Simulation summary

Formula, System, Theory, Remark, Result
diamond (C), "defect pair of substitutional O and substitutional Mg, charge -1, spin 1/2, about Cs symmetry, nucleus: C with 4 C at 1.50 to 1.56 Å, 1.5 Å from the atom with the most spin", DD-PBE0 on HSE06 geometries, -, A_iso(¹³C) -20.2 MHz; anisotropic ¹³C HFC A_aniso (A∥ = A_iso + 2A_aniso) -0.81 MHz; spin density integrated over the atom's Voronoi cell -0.006 electrons
3C-SiC, "Zn substitutional on Si, 3C polytype, charge -1, spin 1/2, about C3v symmetry, nucleus: C with 3 Si at 1.82 to 1.84 Å and 1 Zn at 2.01 Å, 3.36 Å from the atom with the most spin, mean of 3 alike", r2SCAN on HSE06 geometries, in a test radical the isotropic part was over 25% off the all-electron value, A_iso(¹³C) 6.88 MHz; anisotropic ¹³C HFC A_aniso (A∥ = A_iso + 2A_aniso) 5.25 MHz